Q: What does r2SCAN+U give for FeO2 [Fddd]?
A: The largest atom-resolved magnetic moment is 3.27 μ_B, the J$_s$ is 0.00 T and the energy change from FM to the most stable non-FM ordering is -172 meV per magnetic atom.